Calculated properties

With r2SCAN+rVV10, we obtain for a free-standing (-111) film of 6 cation layers cut from monoclinic (P21/c) ZrO2 (bare, doped with 1 Y for Zr and 1 interstitial H per 44 Å² cell, dopants in the outermost cation layer) (remark: not checked against measurements) a doping energy with bixbyite Y2O3 and H2O as reservoirs and monoclinic ZrO2 as product phase of -1.615 eV per Y and a change in vacuum-level discontinuity on dopant incorporation (surface near the dopants minus remote surface) of -0.84 eV.